Ag5GeO4 (space group P21/c, #14), (010) face / r2SCAN / specific surface energy 0.56 J m-2
LaPd2As (space group Pnma) / r2SCAN / mean atomic volume 20.2 Å3/atom